(010) SrPd surface in Cmcm; DFT-r2SCAN; work function: 2.53 eV
HfGeO4 in I41/a, neutral O vacancy; DFT-r2SCAN; change in total cell magnetization due to one vacancy: 0.00 Bohr magnetons